First-principles data

[LAK on r2SCAN geometries] InGaZnO4 with an amorphous structure, O atom (of a hydroxyl; neighbours Zn at 1.94 Å (which has 4 O), Ga at 1.94 Å (5 O); H at 0.994 Å; 0.99 Å from the defect) at interstitial H (charge -1; as a hydroxyl; nearest metals Zn at 2.4 Å, Ga at 2.5 Å, Ga at 2.7 Å, Zn at 2.9 Å and Zn at 2.9 Å) (remark: such values missed their lab check; a learned potential made the glass; it may ionize in a larger cell; metals trap two of the electrons, and in HSE06 such forms are almost never as stable as charge +1): oxygen-17 quadrupolar coupling C_Q = 5.49 MHz, EFG asymmetry parameter η = 0.83